Simulation summary

Calculations on Ba2CaPdO6 (Fm-3m) with DFT (r2SCAN) yield a mean atomic spin moment of palladium including its induced spin density of 2 μB.
With r²SCAN+U, we obtain for MnB4O7 (Cmcm) a mean atomic spin moment of manganese including its induced spin density of 5 μB.
Calculations on Li2CoCl4 (P2/m) with r²SCAN+U yield a mean atomic spin moment of cobalt including its induced spin density of 3 μB.
With r²SCAN+U, we obtain for BaAg2NiF6 (P2_1/c) a mean atomic spin moment of nickel including its induced spin density of 2 μB.
Calculations on NaMnAs (P4/nmm) with DFT (r2SCAN) yield a mean atomic spin moment of manganese including its induced spin density of 4.49 μB.
With r²SCAN+U, we obtain for MgFe2F6 (Pnnm) a mean atomic spin moment of iron including its induced spin density of 4 μB.
Calculations on MgNiRhO4 (Imma) with DFT (r2SCAN) yield a mean atomic spin moment of nickel including its induced spin density of 1.52 μB and a mean atomic spin moment of rhodium including its induced spin density of 0.52 μB.
With r²SCAN+rVV10, we obtain for LiOsCl6 (C2/m) a mean atomic spin moment of osmium including its induced spin density of 3 μB.
With DFT (r2SCAN), we obtain for Gd2MgPtO6 (P2_1/c) a mean atomic spin moment of gadolinium including its induced spin density of 7 μB.
With DFT (r2SCAN), we obtain for Sr2CoGe2 (C2/m) a mean atomic spin moment of cobalt including its induced spin density of 1.53 μB.
With DFT (r2SCAN), we obtain for RuBrCl2 (Ama2) a mean atomic spin moment of ruthenium including its induced spin density of 0.31 μB.
With DFT (r2SCAN), we obtain for Sr5Cr2N6 (C2/c) a mean atomic spin moment of chromium including its induced spin density of 1.13 μB.